1. monoclinic AuCuF₆ in P2₁/c, at 300 K: r²SCAN a-axis lattice thermal conductivity of a single 100 nm grain 3.8 W/(m K), b-axis lattice thermal conductivity of a single 100 nm grain 4.2 W/(m K), intragrain lattice thermal conductivity along c for a grain size of 100 nm 3.8 W/(m K)
2. Ag2ScInO4 in P-3m1, at 300 K: r²SCAN a-axis lattice thermal conductivity of a single 100 nm grain 11 W/(m K), b-axis lattice thermal conductivity of a single 100 nm grain 11 W/(m K), intragrain lattice thermal conductivity along c for a grain size of 100 nm 12 W/(m K)
3. InV2O6 in P-1, at 300 K: r²SCAN+U a-axis lattice thermal conductivity of a single 100 nm grain 3.3 W/(m K), b-axis lattice thermal conductivity of a single 100 nm grain 2.9 W/(m K), intragrain lattice thermal conductivity along c for a grain size of 100 nm 4.5 W/(m K)
4. RbPdAlF6 in Pnma, at 300 K: r²SCAN a-axis lattice thermal conductivity of a single 100 nm grain 0.73 W/(m K), b-axis lattice thermal conductivity of a single 100 nm grain 1.7 W/(m K), intragrain lattice thermal conductivity along c for a grain size of 100 nm 0.74 W/(m K)
5. trigonal AlGeO₃ in P3̄1m, at 300 K: r²SCAN a-axis lattice thermal conductivity of a single 100 nm grain 21 W/(m K), b-axis lattice thermal conductivity of a single 100 nm grain 21 W/(m K), intragrain lattice thermal conductivity along c for a grain size of 100 nm 8.0 W/(m K)
6. double perovskite NbAlCa₂O₆, at 300 K: r²SCAN a-axis lattice thermal conductivity of a single 100 nm grain 4.8 W/(m K), b-axis lattice thermal conductivity of a single 100 nm grain 4.6 W/(m K), intragrain lattice thermal conductivity along c for a grain size of 100 nm 4.8 W/(m K)
7. monoclinic AlCuTeSe in Cc, at 600 K: r²SCAN a-axis lattice thermal conductivity of a single 100 nm grain 1.7 W/(m K), b-axis lattice thermal conductivity of a single 100 nm grain 1.6 W/(m K), intragrain lattice thermal conductivity along c for a grain size of 100 nm 1.8 W/(m K)
8. monoclinic BaAs₂O₆ in C2/c, at 300 K: r²SCAN a-axis lattice thermal conductivity of a single 100 nm grain 2.9 W/(m K), b-axis lattice thermal conductivity of a single 100 nm grain 2.3 W/(m K), intragrain lattice thermal conductivity along c for a grain size of 100 nm 4.8 W/(m K)